Simulation summary

r2SCAN molecular dynamics gives one impact of a neutral 75 eV Ar atom on clean (111)-oriented copper surface (normal incidence, aimed 0.1 Å from the center of the widest gap in the top layer, impact parameters 1.36 and 1.47 Å to two top-layer Cu atoms, slab temperature 0 K, depth measured from the topmost host atom (negative above it)) (remark: one trajectory, not a mean) a kinetic energy of the target slab 0.7 fs into the simulation of 0.00 eV, a kinetic energy of the target slab 4.1 fs into the simulation of 0.00 eV, a kinetic energy of the target slab 7.5 fs into the simulation of 0.00 eV, a kinetic energy of the target slab 11 fs into the simulation of 0.00 eV, a kinetic energy of the target slab 14.5 fs into the simulation of 0.09 eV and a kinetic energy of the target slab 18.2 fs into the simulation of 1.91 eV. r2SCAN molecular dynamics predicts that one impact of a neutral 50 eV Ar atom on rearranged form of bare β-Si3N4(0001) (incident at 30° from the normal, on a line that passes 0.99 Å from N 1.7 Å below the top and 1.98 Å from Si 1.9 Å below the top, slab at 0 K, depths below the host's highest atom, negative above it) (remark: one trajectory, not a mean) has a kinetic energy of the target slab 257.7 fs into the simulation of 7.90 eV and a kinetic energy of the target slab 422.7 fs into the simulation of 6.11 eV. r2SCAN molecular dynamics predicts that one impact of a neutral 50 eV Ar atom on p(2×2)-reconstructed clean Si(100) with buckled dimers (incident at 55° from the normal, on a line that passes 1.52 Å from Si 0.7 Å below the top and 1.34 Å from Si 1.4 Å below the top, slab at 0 K, depths below the host's highest atom, negative above it) (remark: one trajectory, not a mean) has a kinetic energy of the target slab 26 fs into the simulation of 0.01 eV, a kinetic energy of the target slab 30.2 fs into the simulation of 0.05 eV, a kinetic energy of the target slab 48.4 fs into the simulation of 4.43 eV, a kinetic energy of the target slab 51.8 fs into the simulation of 12.19 eV, a kinetic energy of the target slab 98.7 fs into the simulation of 31.78 eV and a kinetic energy of the target slab 179.8 fs into the simulation of 6.53 eV. r2SCAN molecular dynamics predicts that one impact of a neutral 25 eV Ar atom on bare Ru(0001) (incident along the normal, on a line that passes 0.77 Å from Ru at the top and 1.30 Å from Ru 2.0 Å below the top, slab at 0 K, depths below the host's highest atom, negative above it) (remark: one trajectory, not a mean) has a kinetic energy of the target slab 147.8 fs into the simulation of 4.52 eV and a kinetic energy of the target slab 273.8 fs into the simulation of 5.00 eV. r2SCAN molecular dynamics gives one impact of a neutral 25 eV Ar atom on clean MgO(100) (incident along the normal, aimed at a point 0.1 Å from the highest Mg atom, on a line that passes 0.10 Å from Mg at the top and 0.09 Å from O 2.1 Å below the top, slab at 0 K, depths below the host's highest atom, negative above it) (remark: the total energy wasn't well conserved; one trajectory, not a mean) a kinetic energy of the target slab 61.1 fs into the simulation of 8.39 eV, a kinetic energy of the target slab 83.2 fs into the simulation of 9.50 eV, a kinetic energy of the target slab 100.2 fs into the simulation of 10.00 eV, a kinetic energy of the target slab 115.2 fs into the simulation of 9.83 eV, a kinetic energy of the target slab 130.1 fs into the simulation of 9.84 eV and a kinetic energy of the target slab 145.1 fs into the simulation of 9.21 eV. r2SCAN molecular dynamics predicts that one impact of a neutral 15 eV Ar atom on (2×1)-reconstructed Si0.5Ge0.5(100) surface with every dimer atom capped by a single Cl (impact along the surface normal, aimed at 0.1 Å from the centre of the broadest gap between the top-lying atoms, b = 1.85 Å relative to Ge 1.2 Å below the top and b = 0.23 Å relative to Ge 2.5 Å below the top, slab at 0 K, depths from the host's highest atom, sign negative above it) (remark: one trajectory, not a mean) has a kinetic energy of the target slab 48.1 fs into the simulation of 0.33 eV, a kinetic energy of the target slab 56.2 fs into the simulation of 0.38 eV, a kinetic energy of the target slab 71.6 fs into the simulation of 2.19 eV, a kinetic energy of the target slab 101.1 fs into the simulation of 5.69 eV, a kinetic energy of the target slab 155.1 fs into the simulation of 2.34 eV and a kinetic energy of the target slab 191.1 fs into the simulation of 1.58 eV. r2SCAN molecular dynamics predicts that one impact of a neutral 15 eV Ar atom on clean W(110) dosed with 14.2 O atoms per nm² (normal incidence, trajectory passing 1.43 Å from an O atom 1.2 Å above the top and 1.75 Å from an O atom 1.2 Å above the top, slab at 0 K, depth measured down from the host's highest atom, negative above it) (remark: one trajectory, not a mean) has a kinetic energy of the target slab 64.6 fs into the simulation of 2.72 eV, a kinetic energy of the target slab 77.4 fs into the simulation of 2.62 eV, a kinetic energy of the target slab 89.4 fs into the simulation of 2.97 eV, a kinetic energy of the target slab 101.3 fs into the simulation of 4.23 eV, a kinetic energy of the target slab 113.1 fs into the simulation of 3.21 eV and a kinetic energy of the target slab 154.2 fs into the simulation of 4.51 eV. r2SCAN molecular dynamics predicts that one impact of a neutral 25 eV Ar atom on surface-fluorinated monoclinic HfO2(-111) (F areal density 18.3 nm⁻²) (normal incidence, trajectory passing 1.88 Å from a F atom 1.8 Å above the top and 1.18 Å from a F atom 1.2 Å above the top, slab at 0 K, depth measured down from the host's highest atom, negative above it) (remark: the total energy wasn't well conserved; one trajectory, not a mean) has a kinetic energy of the target slab 279.4 fs into the simulation of 8.22 eV and a kinetic energy of the target slab 530.9 fs into the simulation of 5.93 eV. r2SCAN molecular dynamics predicts that one impact of a neutral 25 eV Ar atom on AlN(0001) terminated by NH2 on 75 % and NH3 on 25 % of the top-layer Al atoms (normal incidence, trajectory passing 0.88 Å from a H atom 0.5 Å above the top and 0.77 Å from a H atom 0.3 Å above the top, slab at 0 K, depth measured down from the host's highest atom, negative above it) (remark: the total energy wasn't well conserved; one trajectory, not a mean) has a kinetic energy of the target slab 276.6 fs into the simulation of 6.37 eV.